Computed values

According to HSE, a neutral missing As atom (VAs) (site 3 of 4) in In5AlAs6 (R3) (48-atom cell) has a calculated largest gap near EF of 1.228 eV and a calculated E_LUMO − E_HOMO of 0.000 eV.
According to r2SCAN0, Te substituting for S (TeS) (site 1 of 2) in GaPO2S2 (P1) (1 in 12) has a calculated largest gap near EF of 4.731 eV and a calculated E_LUMO − E_HOMO of 4.731 eV.
At the HSE level, Sn substituting for P (SnP) (4-fold site) in RbKAuP (Amm2) (1 in 8) shows a calculated largest gap near EF of 0.754 eV, a calculated E_LUMO − E_HOMO of 0.515 eV, a cell spin magnetic moment of 1 Bohr magnetons and a largest on-site spin moment of 0.176 Bohr magnetons.
At the PBE0 level, Al5B2N7 (R3m) shows a calculated largest gap near EF of 4.618 eV and a calculated E_LUMO − E_HOMO of 4.618 eV.
At the GW (G0W0 from r2SCAN) level, Br substituting for I (BrI) (site 3 of 3) in niobium(V) oxytriiodide (NbOI3) (C2) (8.33% Br) (remark: doubtful: differences from other cells or methods may come from unequal k-meshes, smearings or other settings) shows a calculated largest gap near EF of 2.129 eV and a calculated E_LUMO − E_HOMO of 2.129 eV.
At the HSEsol level, BaPb2I6 (R-3m) shows a calculated largest gap near EF of 2.865 eV and a calculated E_LUMO − E_HOMO of 2.865 eV.
At the DSH level, ZnGa2SnN4 (I-4) shows a calculated largest gap near EF of 2.252 eV and a calculated E_LUMO − E_HOMO of 2.252 eV.
According to CAM-B3LYP, Pb substituting for Ag (PbAg) in Sr2AgO2Br (R-3m) (1 in 4) (remark: doubtful) has a calculated largest gap near EF of 3.337 eV.
At the r²SCAN level, Cl substituting for Br (ClBr) in Fr2ScTlBr6 (Fm-3m) (1 in 24) shows a calculated largest gap near EF of 3.308 eV and a calculated E_LUMO − E_HOMO of 3.308 eV.
At the HSE level, a neutral missing In atom (VIn) (site 5 of 7) in In7P5As2 (P1) (28-atom cell) shows a calculated largest gap near EF of 0.815 eV and a calculated E_LUMO − E_HOMO of 0.000 eV.
According to HSE, ScTl2SbTe4 (P2/m) has a calculated largest gap near EF of 0.605 eV and a calculated E_LUMO − E_HOMO of 0.605 eV.
According to BEEF-vdW, Sr4RuGaO8 (Cmmm) (remark: not the ground state; doubtful) has a calculated largest gap near EF of 0.689 eV.
According to N12-SX, neutral interstitial Zn (Zn_i) in Zn5Se4Te (Imm2) (30-atom cell) has a calculated largest gap near EF of 1.163 eV and a calculated E_LUMO − E_HOMO of 0.864 eV.
At the sX-LDA level, Mg2Pb5S5Se2 (Cm) shows a calculated largest gap near EF of 0.327 eV and a calculated E_LUMO − E_HOMO of 0.327 eV.
At the r2SCAN+D3(BJ) level, a neutral missing S atom (VS) in LiLuS2 (R-3m) (28-atom cell) shows a calculated largest gap near EF of 1.919 eV and a calculated E_LUMO − E_HOMO of 0.405 eV.
According to r²SCAN, Cu substituting for Mg (4-fold site) in Mg2SiO4 (Cmc21) (1 in 20) (remark: doubtful) has a calculated largest gap near EF of 3.081 eV. As measured, undoped Mg2SiO4 (forsterite, Pnma) has a band gap of 8.8 eV (298 K, approximate value).
According to HSE, neutral antisite Te on the Zn sublattice (TeZn) (site 3 of 3) in CdZn3S2Te2 (Pm) (32-atom cell) has a calculated largest gap near EF of 1.107 eV and a calculated E_LUMO − E_HOMO of 1.107 eV.
At the r2SCAN+rVV10 level, neutral interstitial As (As_i) in Ca3AsP2 (P-62m) (36-atom cell) shows a calculated largest gap near EF of 0.487 eV and a calculated E_LUMO − E_HOMO of 0.000 eV.
According to HSE06+D3(BJ), vanadium substituting for Sn in 2H-stannic sulfide (P-3m1) (1 in 9) (remark: doubtful) has a calculated largest gap near EF of 1.530 eV and a cell spin magnetic moment of 1.004 Bohr magnetons. Experimentally, SnS2 (P-3m1) has a band gap of 2.2 eV (n-type).
At the PBE0-1/3 level, Ge substituting for N in Hf2N2Se (P63/mmc) (1 in 16) (remark: doubtful) shows a calculated largest gap near EF of 1.580 eV and a calculated E_LUMO − E_HOMO of 1.580 eV.
According to HSE, Si substituting for Al (SiAl) (site 4 of 4) in Ga4Al4As7Sb (Cm) (1 in 8) has a calculated largest gap near EF of 0.699 eV and a calculated E_LUMO − E_HOMO of 0.000 eV.
According to HSE, Zr substituting for Ga (ZrGa) in spinel zinc gallium oxide (1 in 8) has a calculated largest gap near EF of 3.908 eV and a calculated E_LUMO − E_HOMO of 0.000 eV.
At the optB88-vdW level, mercury monoxide (HgO) (C2/c) shows a calculated largest gap near EF of 1.282 eV and a calculated E_LUMO − E_HOMO of 1.282 eV. As measured, HgO (montroydite, Pnma) has a band gap of 1.9 eV.
According to WC, Sb substituting for Bi in Sr4PBiO (I4mm) (1 in 5) has a calculated largest gap near EF of 1.076 eV and a calculated E_LUMO − E_HOMO of 1.076 eV.